Formula  Symmetry  Method  Calculated direct band gap [eV]
HgBeCl3  P-1  HSE  3.96